Within PBE0-D3(BJ), the gas-phase reaction SbCl3(py) → SbCl3 + pyridine (py: pyridine) (remark: not checked against measurements) is found to have a bond dissociation enthalpy (BDE) at 298 K of 50.1 kJ/mol and a ΔrS(298 K, 1 bar) of 151 J/(mol K).